## PdPt (C2/m, no. 12), (100) surface plane, d_slab = 9.1 Å
PBE results
work function: 5.49 eV

## NbN, thin film exposing the (101̄0) face, thickness ≈ 8 Å, Ta substituted for the outermost Nb
PBE results
work function: 3.97 eV

## layered MoLiO₂ (R3̄m, no. 166), (112̄0) surface plane, d_slab = 4.1 Å
PBEsol results
work function: 3.04 eV

## TiSi₂, thin film exposing the (100) face, ca. 7 Å thick
LDA results
work function: 4.14 eV

## ZnO, thin film exposing the (101̄0) face, thickness ≈ 11 Å, Cu substituted for the outermost Zn
PBE results
work function: 5.96 eV

## hcp Zn, (101̄0) surface plane, d_slab = 9.1 Å
PBE+D4 results
work function: 4.28 eV
measured: Zn (P63/mmc): work function = 4.27 eV (approximate, photoelectric threshold)

## ordered MnSe₀.₅Te₀.₅ (P4mm, no. 99), 2D sheet, layer count 1
LDA results
remark: doubtful
work function: 4.14 eV

## WVZr₂S₈, 2D sheet
PBE results
remark: not the ground state
work function: 5.50 eV

## L10 PtNi (P4/mmm, no. 123), (110) surface plane, d_slab = 7.6 Å
PBEsol results
work function: 5.40 eV

## GeSc2SeTe3, neutral Te vacancy (site 2 of 3) in a sheet, 28-atom cell
LDA results
remark: doubtful
work function: 5.78 eV

## ScZrGa2Ge2 (Amm2), (010) surface, 3.9 Å film
PBEsol results
work function: 4.04 eV

## LiAg2Ga (Fm-3m), (110) surface, 9.0 Å film
PBEsol results
work function: 4.23 eV

## CuAu-type BiNa, (110) surface plane, d_slab = 12.0 Å
AM05 results
work function: 3.17 eV

## ordered Zr₀.₅Ti₀.₅S (P4mm, no. 99), (110) surface plane, d_slab = 4.9 Å
LDA results
work function: 3.73 eV

## BiMn (P6₃/mmc, no. 194), (101̄0) surface plane, d_slab = 14.9 Å
PBEsol results
work function: 4.32 eV

## NiRuGe₂ (P4/mmm, no. 123), (110) surface plane, d_slab = 4.3 Å
PBEsol results
work function: 4.87 eV

## NiSb₂ (Pnnm, no. 58), (010) surface plane, d_slab = 6.3 Å
LDA results
work function: 4.59 eV

## L12 Zn₃Nb, (111) surface plane, d_slab = 9.1 Å
PBE results
work function: 4.18 eV

## AgPdAl2 (Fm-3m), (110) surface, 6.6 Å film
PBE results
work function: 4.67 eV

## AlGaCu (F4̄3m, no. 216), (110) surface plane, d_slab = 6.1 Å
LDA results
work function: 4.72 eV

## gray tin (Sn), (001) surface plane, film thickness: 19.9 Å, termination: H
LDA results
work function: 4.74 eV

## MnP-type PdSi (Pnma), (001) surface, 12.1 Å film
PBE results
work function: 4.57 eV

## WGeSi (I4mm, no. 107), (110) surface plane, d_slab = 7.0 Å
r2SCAN+D3(BJ)-ATM results
work function: 4.34 eV

## CoFeNbSi (F4̄3m, no. 216), (110) surface plane, d_slab = 6.2 Å
LDA results
work function: 4.31 eV

## Al (Fm3̄m, no. 225), (110) surface plane, d_slab = 7.1 Å
PBE results
work function: 3.99 eV
measured: work function = 4.06 eV (fcc, (110) face)

## MnFePdNi (Pmm2), (110) surface, 8.5 Å film
LDA results
work function: 4.74 eV

## theta-CuAl₂ (I4/mcm, no. 140), (101) surface plane, d_slab = 9.4 Å
LDA results
work function: 4.73 eV

## CuTe, P substituting for Te in a sheet, 6.25% P
PBE results
remark: doubtful
work function: 4.58 eV

## CrSeTe (P3m1), sheet, 2 layers
rev-vdW-DF2 results
remark: doubtful
work function: 5.19 eV

## AlMn₂Y₂Sb (Amm2, no. 38), (010) surface plane, d_slab = 7.9 Å
PBEsol results
work function: 3.44 eV

## TiZrGe₂Si₂ (C2, no. 5), (100) surface plane, d_slab = 8.7 Å
LDA results
work function: 4.28 eV

## SnGe₂ (P3̄m1, no. 164), (101̄1) surface plane, film thickness: 7.0 Å, termination: H
AM05 results
work function: 4.10 eV